Simulation summary

At the MGGAC level, MnScCsI6 (space group P312, trigonal) (biaxial ε∥ = +3%, (0001) plane) shows a largest spin moment on one atom of 4.539 μB.
At the optB86b-vdW level, FeV3 (space group Pm-3n, cubic) (keeping the V3Rh lattice) shows a largest spin moment on one atom of 0.000 μB.
At the AM05+U level, AmO2 (space group Fm-3m) shows a largest spin moment on one atom of 5.684 μB.
At the DFT-HSE06 level, MnSb4Se7 (space group C2/m, monoclinic) (↑↑ spin arrangement) shows a largest spin moment on one atom of 4.487 μB.